[DFT-PBEsol] α-cristobalite SiO2(101) with a single-silanol density of 4.9 nm⁻², band of the symmetric Hf-N stretch of N bonded to two C and Hf (mixed with the rock of CH3 bonded to N; symmetric N-C stretch of CH3 bonded to N; one mode per cell) at the reacting site after the step La-O-H* + Hf(NMe2)4 → La-O-Hf(NMe2)3* + HNMe2 (earlier: LaCp3 binds at O-H and loses Cp as CpH, then H2O replaces the grafted group's Cp with OH, releasing CpH (twice)), 1.6 nm² supercell (remark: another conformer than in r2SCAN+rVV10; other bonds also changed, which the equation doesn't show; the product may have lower forms): bond length averaged over the stretching bonds = 2.038 Å
[HSE06-D3//r2SCAN+rVV10] EtSH adsorbed on Ge(111), with one H on each top Ge atom, coverage 0.80 per nm², intact (remark: not checked against measurements): adsorption energy E_ads (negative = exothermic) = -0.35 eV
[HSE06+D3(BJ)] O-vacancy–2F complex near the interface of an amorphous Al2O3 overlayer on monolayer WSe2, at a depth of 1.7 Å in amorphous Al2O3 from interface 1 (remark: one site in one model; a lower structure may be missing; not checked against measurements): binding energy (positive if bound) relative to 2 separate atoms of interstitial F 4.1 Å into the amorphous Al2O3 (Fermi level at the VBM of monolayer WSe2) = 5.73 eV
[DFT-r2SCAN] amorphous In-Ga-Zn oxide (In:Ga:Zn = 3:2:1), O atom (bonded to 1 In, 1 Ga and 1 Zn; 3.94 Å from the defect) at an O vacancy holding one H (charge -1; as H on metal; the missing O was bonded to 3 In; nearest metals In at 1.9 Å, In at 2.0 Å, In at 2.4 Å, In at 3.0 Å and Ga at 3.5 Å) (remark: not checked against measurements; a learned potential made the glass; metals trap two of the electrons, and in HSE06 such forms are almost never as stable as charge +1; without the cell's charged background, about 0.2 eV higher per unit of positive charge; with the core hole its sign may differ): initial-state contribution to the O 1s binding energy shift from the average over O atoms in the defect-free film = -0.74 eV, O 1s binding energy shift without final-state effects, relative to the same atom in the absence of the defect = -0.07 eV
[HISS + transition-state theory with r2SCAN prefactors] vacant O site in amorphous In–Ga oxide (In:Ga = 3:1), structure 5, 180 atoms per cell (remark: a learned potential made the glass; not checked against measurements; corrected for the glass's own relaxation): defect diffusivity at 100 °C in charge state +2, as log10(D in cm²/s) = -22.8, defect diffusivity at 200 °C in charge state +2, as log10(D in cm²/s) = -18.1, defect diffusivity at 300 °C in charge state +2, as log10(D in cm²/s) = -15.1, defect diffusivity at 400 °C in charge state +2, as log10(D in cm²/s) = -13.1
[DFT-r2SCAN] amorphous indium gallium oxide with an atomic In:Ga ratio of 2:1, O atom (neighbours Ga at 1.84 Å (which has 4 O), In at 2.18 Å (6 O), In at 2.26 Å (5 O); 2.58 Å from the defect) at interstitial H (charge -1; as H on metal; nearest metals Ga at 1.6 Å, In at 2.5 Å, In at 2.8 Å, In at 3.0 Å and Ga at 3.2 Å) (remark: not checked against measurements; a learned potential made the glass; usually not the lowest form at this charge; without the cell's charged background, about 0.2 eV higher per unit of positive charge; with the core hole its sign may differ): initial-state contribution to the O 1s binding energy shift from the average over O atoms in the defect-free film = 0.12 eV, O 1s binding energy shift without final-state effects, relative to the same atom in the absence of the defect = -0.72 eV
[optB88-vdW on rev-vdW-DF2 geometries] bare TiN(100) surface, ordered monolayer of the thiol C6H5F9S (R-SH → RS* + ½ H2, R = 1H,1H,2H,2H-perfluorohexyl), 2-molecule cell, 3.2 molecules/nm² (remark: not checked against measurements): SAM formation energy per molecule vs the unfunctionalized surface and gas-phase precursor (negative if exothermic) = -1.96 eV
[PBEsol ΔSCF on r2SCAN+rVV10 geometries] clean (0001) surface of cobalt, C atom (in C4H9S; bonded to 2 H and 2 C; one of 2 alike) of reacted BuSH (split into C4H9S (on Co) and H (on Co)), at a coverage of 1.19/nm² (remark: not checked against measurements; other products may be lower; the hole is probably overscreened in this small cell): core-level C 1s binding-energy shift (relative to C bonded to 2 H and 2 C in gaseous BuSH, the lower in binding energy of 2 such, after adding the adsorbate-free surface's work function) = -1.04 eV
[r2SCAN ΔSCF on r2SCAN+rVV10 geometries] clean monoclinic HfO2(-111) slab, N atom (in C2H6N; bonded to 2 C, and to Hf of the surface) of the adsorbed product of the step Zr(NMe2)4 → Zr(NMe2)3* + NMe2*, at a coverage of 0.76/nm² (remark: its lab check passed, but had no case like this; the product may have lower forms): binding energy Eb of the nitrogen 1s level with respect to the vacuum level of the surface without adsorbates (calibrated to one measured line) = 402.09 eV
[r2SCAN+rVV10] β-Si3N4(0001) surface terminated with 6.0 NH2 and 6.0 NH per nm², band of the wag of CH2 bonded to C and Si (mixed with the bend of NH bonded to two Si; one mode per cell) at the reacting site after the step N-H* + Si(nPr)(OMe)3 → N-Si(nPr)(OMe)2* + MeOH, 1.5 nm² supercell (remark: the product may have lower forms): contribution of the assigned motion to the band = 45 %
[rev-vdW-DF2] bare silicon (001) surface with a 2×1 reconstruction, band of the antisymmetric stretch of H bonded to Ge and Si (one mode per cell) at the reacting site after the step Ge2H6(g) → Ge2H5* + H* (at the two atoms of one dimer (bare Ge and bare Ge)), 2.4 nm² supercell (remark: not checked against measurements; the product may have lower forms): IR intensity per cell with the field normal to the surface = 120 km/mol
[DFT-r2SCAN] single H substituting for one O in amorphous In–W oxide of composition In:W = 5:1, site mean (remark: a learned potential made the glass; not checked against measurements): energy of reaction per H for incorporation of H from H2 gas into the vacancy, q = 0 before and +1 after filling, EF at CBM (negative = exothermic) = -0.58 eV
[optB88-vdW//rev-vdW-DF2] hydrogen transfer from adsorbed COOH to the Si-terminated HfSi(210) surface (b < c < a setting) to form adsorbed CO2 (remark: not checked against measurements): ΔEr (each adsorbed species calculated separately) = -0.73 eV
[DFT-HSE06] an O vacancy with added N near the interface of amorphous SiO2 on amorphous InGaZnO4, 0.3 Å into the amorphous SiO2 from interface 1 (remark: one site in one model; a metastable level; the defect moves or rebonds away from this site; a nearby site is lower; a lower state of another sort isn't counted; includes a wider rearrangement of the stack; an unsure charge correction; its depth differs with its charge; this method missed its lab check): thermodynamic charge-state transition energy (+4/+3) measured from the valence band top of amorphous InGaZnO4 = 1.60 eV
[r2SCAN on HSE06 geometries] HfZrO4 [Pc], N on O's site next to W on Hf's site, polar orthorhombic phase, Hf and Zr in alternate (001) planes, charge -1, spin 1, on the O site with 2 Hf and 2 Zr at a mean 2.19 Å, about C1 symmetry, nucleus: Zr with 6 O at 2.07 to 2.27 Å and 1 N at 2.09 Å, 3.4 Å from the atom with the most spin (remark: hardly checked against measurements for such a metal; the isotropic part is numerically unsure by about 3 MHz; the isotropic part lacks core polarization; in a test radical the isotropic part was over 25% off the all-electron value): ⁹¹Zr Fermi contact term A_iso = -3.56 MHz
[DFT-r2SCAN] in-plane Sc diffusion at the Rh(111)/TiN(111) coincidence interface (Ti-terminated TiN), surface cell ratio 16:13, misorientation 13.9°, ε1 = -0.4% and ε2 = -0.4% in TiN (remark: this method missed its lab check; an idealized interface; metastable, as the host can rebuild around the defect): energy of the segregated solute minus that at its most stable site in bulk Rh = 0.00 eV
[DD-PBE0] interstitial H in amorphous In2O3 (in cells of 150 atoms), site mean (remark: a learned potential made the glass; not checked against measurements): lowest barrier for a single proton hop to another O in the +1 charge state = 0.78 eV
[DFT-r2SCAN] zirconium disilicide (ZrSi2) [Cmcm, #63], Os-for-Zr substitution (Os_Zr) (remark: not checked against measurements): dissolution energy of Os with elemental bulk Os and Zr as reference states = 3.35 eV
[ωB97M-V/SMD//B3LYP-D4] the second intermediate in the aqueous cleavage of the Si-H bond of SiF3-H by OH⁻ with N(CH3)4⁺, 3 further explicit waters, etchant at 1 mol/L, its parts already together, associative path; at this point: adduct: Wiberg bond index of the Si–H bond to the leaving group = 0.77, IAO charge on the central Si atom = 1.72 e, q_IAO(leaving H) = -0.33 e
[DFT-r2SCAN] CeO2 [Fm-3m], fluorite-type structure, in tension along [100], other stresses relaxed (remark: run without spin, though a magnetic state lies lower at the highest stress; past the first instability in r2SCAN): volumetric strain at a tensile strain of 22.5% = 14.8 %, volumetric strain at a tensile strain of 25% = 16.9 %, volumetric strain at a tensile strain of 27.5% = 19.0 %, volumetric strain at a tensile strain of 30% = 21.2 %, volumetric strain at a tensile strain of 32.5% = 23.6 %, volumetric strain at a tensile strain of 35% = 26.1 %
[LAK on r2SCAN geometries] non-crystalline In–Ga–Zn oxide with [In]:[Ga]:[Zn] = 1:3:6, Zn atom (bonded to 4 O; 2.91 Å from the defect) at an O vacancy holding one H (charge +1; as H on metal; the missing O was bonded to 1 Ga and 2 Zn; nearest metals Zn at 1.8 Å, Ga at 1.8 Å, Ga at 2.8 Å, Zn at 2.9 Å and Zn at 3.4 Å) (remark: such values missed their lab check; a learned potential made the glass): C_Q(⁶⁷Zn) = -20.0 MHz
[rev-vdW-DF2 on r2SCAN+rVV10 geometries] amorphous WO3, reaction W-O + H2O → W-OH + H-O of one molecule with one W-O bond, at one 1.83 Å bond picked as typical, with the attacked W bonded to 6 O, and the leaving O to 2 W at an angle of 112° to the bond (remark: the same calculation in r2SCAN+rVV10 missed its lab check on reaction energies; a learned potential made the glass; its cells are open ones, with large voids; the search is unsure in glasses with a metal; the attacked bond doesn't fully break): energy of reaction from the separated gas molecule and glass, negative when energetically favored = 0.05 eV
[r2SCAN+rVV10 on rescaled r2SCAN geometries] tantalum nitride (TaN) [P-6m2, #187], P at an interstitial site (P_i), kick-out geometry (lowest energy), P in the N site with the ejected N nearby, neighbours of P: 1 N, 6 Ta, host N moved off lattice positions, P2(g) reference (remark: not checked against measurements; the small cell strains the interstitial, raising its energy): dissolution energy neglecting zero-point vibrations = 6.23 eV, solution energy E_sol with r²SCAN ZPE = 6.30 eV
[DFT-r2SCAN] amorphous gallium zinc oxide with an atomic Ga:Zn ratio of 1:1, O atom (bonded to 3 Ga; 2.49 Å from the defect) at an O vacancy holding two H (charge 0; as two H on metals; the missing O was bonded to 2 Ga and 1 Zn; nearest metals Ga at 1.7 Å, Ga at 2.0 Å, Zn at 2.4 Å, Zn at 3.0 Å and Zn at 3.3 Å) (remark: such values missed their lab check; a learned potential made the glass): C_Q (e²qQ/h) of ¹⁷O = 6.12 MHz, asymmetry parameter η of the electric field gradient tensor = 0.20
[r2SCAN + transition-state theory] interstitial H in a non-crystalline In-Ga-Zn mixed oxide (In:Ga:Zn = 5:1:6 by moles of metal), structure 1, 162 atoms per cell (remark: a learned potential made the glass; not checked against measurements): H/D diffusivity ratio, DH/DD, at 100 °C = 1.6, H/D diffusivity ratio, DH/DD, at 200 °C = 1.6, H/D diffusivity ratio, DH/DD, at 300 °C = 1.6
[r2SCAN-D4/SMD//B3LYP-D4] aqueous In-As scission with OH⁻ as the etching species (In(OH)2(H2O)-AsH2 cluster for InAs), 6 additional explicit waters, 1 M etchant, alternative (not the lowest) path, hydrolysis (remark: this method missed its lab check; the vibrations don't confirm a saddle; the metal has fewer neighbors than in many solids, so may react far more easily than its film; the metal may hold too few waters; ωB97M-V's barriers on metals are below measured ones): ΔG‡(25 °C, largest rise from reactants or any earlier minimum) = 110.6 kJ mol⁻¹
[r2SCAN+rVV10] rock-salt MgO co-substituted on the Mg site by 2 Ti and 4 Li in 16 formula units, minimum-energy configuration among those sampled, fully optimized, C2/m symmetry, a ≤ b ≤ c in pseudocubic notation (remark: not checked against measurements): a-axis lattice constant = 4.162 Å, b = 4.162 Å, length of lattice vector c = 4.176 Å, formula unit volume Vfu = 18.08 Å³, maximum deviation from 90° of the angles between lattice vectors = 0.1 deg
[r2SCAN with a full core hole] amorphous gallium zinc oxide with an atomic Ga:Zn ratio of 5:1, O atom (neighbours Ga at 1.86 Å (which has 4 O), Ga at 1.91 Å (4 O), Ga at 2.06 Å (5 O); 1.6 Å from the defect) at an O vacancy (charge +2; the missing O was bonded to 2 Ga and 1 Zn; nearest metals Ga at 2.0 Å, Ga at 2.1 Å, Zn at 2.5 Å, Ga at 3.6 Å and Zn at 3.7 Å), broadened by 1 eV, energy scale aligned to the experimental peak of ZnO (remark: such values missed their lab check; a learned potential made the glass): O K-edge absorption onset at a cross section of 0.25 Mb = 532.58 eV, center of gravity of the O K-edge absorption from 528 to 548 eV = 538.59 eV, 1st peak energy in O K-XANES (of 3 peaks) = 533.8 eV, energy position of oxygen K-edge XANES peak 2 of 3 = 536.8 eV, O K-edge XANES peak position (peak 3 of 3) = 545.7 eV
[DFT-r2SCAN] B on Si's site near the interface of SiO2 on Si(001) (model 2), at a depth of 0.6 Å in amorphous SiO2 from interface 1 (remark: one site in one model; shallow levels aren't counted): stable charge state q for EF = EV (Si) = 1 e, thermodynamically stable charge state for EF at the Si CBM = -1 e
[PBEsol on rescaled r2SCAN geometries] molybdenum disilicide (MoSi2) [I4/mmm, #139], freestanding 2.94-nm-thick (110)-oriented thin film, 13 atomic planes, ordered array of 5.6 O adatoms per nm² on the upper surface, at 300 K, current flow in the [1-10] direction (remark: not checked against measurements): ballistic Landauer conductance per width = 7.75 G₀/nm, specific ballistic conductance Gb/A = 0.204 ×10¹⁵ S/m², ballistic conductance per area normalized to the bulk value = 1.68, electrical conductivity normalized to the bulk value for the same constant relaxation time = 1.11, ballistic conductance relative to the clean film along the same crystal direction = 0.837
[PBEsol on HSE06 geometries] hexagonal lanthanum oxide [P-3m1, #164], Hf–Zr complex (Hf_La–Zr_La), charge +1, spin 1/2, about Cs symmetry, nucleus: Zr with 5 O at 2.05 to 2.16 Å, part of the defect and with the most spin (remark: this charge is never the stable one; the sign means little, as η is near 1): CQ(⁹¹Zr) = 45.7 MHz
[PBEsol on r2SCAN+rVV10 geometries] a free-standing (001) film of 6 cation layers cut from polar orthorhombic (Pca21) ZrO2, polar axis c, 1×2 cell, with 2 × (OH⁻ added on the positive face and H⁺ added on the negative face), doped with 2 Y for Zr and 1 O vacancy per 53 Å² cell, dopants in the middle layers (remark: not checked against measurements; the doped film is only metastable; includes a rearrangement of a face): E_sol vs. Y2O3 (bixbyite, consumed) and ZrO2 (monoclinic, released) = -0.130 eV per Y